cubic ZnO₂, +3% uniaxial strain along [110] / PET-OMat-S+D3(BJ) (machine-learned potential) / strain energy 4.033 meV atom⁻¹ / applied uniaxial stress (σ > 0 for tension) 4.373 GPa
rhombohedral PbVO₂ (No. 166), spins up-up-down-down / DFT-LDA (remark: doubtful) / relative energy (FM start = 0) 65.89 meV per V atom
trigonal OsMnBaO₆ (No. 149), spins up-up-down / DFT-LDA / highest spin magnetic moment among all atomic sites 2.457 μ_B
TaNbMo2 (Pmmm) / WC / DOS near EF (about ±0.2 eV) 0.674 states/eV per atom / average Fermi velocity 6.838 10⁵ m/s
orthorhombic VSi₂C₃ (No. 36), Cmc21 order with 56% unlike pairs / MN15-L / calculated bandgap energy 0.0 eV
In2BiS4 (Imma) / PET-MAD-S 1.6 (machine-learned potential) (remark: doubtful: it relaxed to a cell whose proportions differ from the given one's by over 8%) / bulk modulus B 45 GPa
hexagonal SnTi₂ (No. 194) / SevenNet-0 (machine-learned potential) / formation enthalpy -0.4 eV per atom
rhombohedral RbIF₆ (No. 166) / HSEsol / E_onset (α = 10 μm⁻¹) 5.065 eV / 589 nm reflectivity 5.729 % / optical constant n at 589 nm 1.629 / optical constant k at λ = 589 nm 0.000 / optical constant n at 193 nm 0.895 / optical constant k at λ = 193 nm 0.002
tetragonal Co₃YPu₄ (No. 140) / AM05 (remark: doubtful) / total magnetic moment per atom 2.5 μ_B/atom
hexagonal close-packed Ni / DFT (PBEsol) / DOS near EF (about ±0.2 eV) 2.007 states/eV per atom / average Fermi velocity 1.949 10⁵ m/s / spin polarization around the Fermi energy -83.11 % / highest spin magnetic moment among all atomic sites 0.599 μ_B [lab value: Ni (fcc, Fm-3m): ordered moment 0.6 μB (for Ni, 0 K, neutron diffraction)]
WCl6 (R-3) / r2SCAN+rVV10 (remark: doubtful) / effective mass of electrons 1.03 m_e
monoclinic Co₆PdPtSi₄ (No. 6) / DFT (PBEsol) / cell volume per atom 11 Å³/atom